Calculated properties

transition state of the gas-phase ligand exchange SiH(N(CH3)2)3 + Si2H6 → SiH2(N(CH3)2)2 + CH3N(CH3)SiH2SiH3, singlet path / ωB97X-D3(BJ) / imaginary frequency magnitude 267 cm^-1 / Hirshfeld fragment charge (first reactant) 0.20 e
rhombohedral bismuth selenide, P interstitial defect (P_i) / r2SCAN+rVV10 / d_min(P–Se), q = +5 2.21 Å / d_min(P–Se), q = +3 2.31 Å / d_min(P–Se), q = +1 2.30 Å / d_min(P–Se), q = -1 2.22 Å
Mg and Mo co-doped wurtzite GaN (25% and 8.33% of cation sites, respectively), stress-free, one quasi-random Ga32Mg12Mo4N48 cell, uniform polarization reversal through the layered hexagonal structure / DFT-LDA (remark: not checked against measurements; an electronic state is unsure; a structure has almost no gap, so the k-mesh may be too coarse) / ferroelectric switching energy barrier 237.9 meV per formula unit / ΔE between final and initial polarization states, E_final − E_initial, with dopants kept on their original sites 18.3 meV per formula unit
bare Ni(111) surface, ordered monolayer of the alkyne C12H5F17 (R-C≡CH → RCC* + ½ H2, R = 1H,1H,2H,2H-perfluorodecyl), 2.75 molecules per nm², 1 per cell / rev-vdW-DF2 / gauche defect count of the molecular tails 0 per cell / mean molecule–substrate bond count 6 per molecule / average distance from the adsorbate's C to the surface Ni atoms it is bonded to 1.99 Å